Calculated properties

Formula  Symmetry  Case  Theory  Result
Ce2CrN3  Immm  (101) surface, ending in Ce over N  r²SCAN  sphere-integrated magnetisation of the outermost chromium atoms 2.28 Bohr magnetons
α-NaFeO2  R-3m  (10-17) surface, ending in half a plane of Na over O  r2SCAN+U  sphere-integrated magnetisation of the outermost oxygen atoms 0.33 Bohr magnetons; sphere-integrated magnetisation of the outermost iron atoms 3.90 Bohr magnetons
(100) Co2FeGa surface  Fm-3m, No. 225  terminated by half a layer of FeGa, with 2 Co beneath  r²SCAN  sphere-integrated magnetisation of the outermost iron atoms 3.11 Bohr magnetons; sphere-integrated magnetisation of the outermost cobalt atoms 1.64 Bohr magnetons
NaGdO2  I41/amd  (001) surface, ending in O over NaGd  r²SCAN  sphere-integrated magnetisation of the outermost gadolinium atoms 6.82 Bohr magnetons
Ag2CrTe4  Imma  (011) surface, ending in half a plane of Ag over Ag and 2 Te  r2SCAN+rVV10  sphere-integrated magnetisation of the outermost chromium atoms 3.03 Bohr magnetons
groatite (NaCaMn2(HPO4)2(PO4))  -  (010) surface plane, terminated by half a layer of H4O4, with Na beneath  r2SCAN+U  sphere-integrated magnetisation of the outermost manganese atoms 4.12 Bohr magnetons
SrIrTeO6  P312  (0001) surface, ending in half a plane of Sr over 3 O  r²SCAN  sphere-integrated magnetisation of the outermost iridium atoms 0.43 Bohr magnetons
(114) Sr2Cr3As2O2 surface  I4/mmm, No. 139  terminated by half a layer of Cr, with SrAs beneath  r²SCAN  sphere-integrated magnetisation of the outermost chromium atoms 3.07 Bohr magnetons
(101) stannite-type Cu2CoSiS4 surface  -  terminated by half a layer of Co, with S beneath  r²SCAN  sphere-integrated magnetisation of the outermost cobalt atoms 2.02 Bohr magnetons
Ba2CoMoO6  Fm-3m  (110) surface, ending in 2 O over Ba2CoMoO2  r2SCAN+U  sphere-integrated magnetisation of the outermost cobalt atoms 2.45 Bohr magnetons
ZnMnSi2O6  C2/c  (110) surface, ending in O over Mn  r2SCAN+U  sphere-integrated magnetisation of the outermost manganese atoms 4.02 Bohr magnetons
(001) MgMnRh4Ga2 surface  P4/mmm, No. 123  terminated by half a layer of MgGa, with 2 Rh beneath  r²SCAN  sphere-integrated magnetisation of the outermost manganese atoms 3.73 Bohr magnetons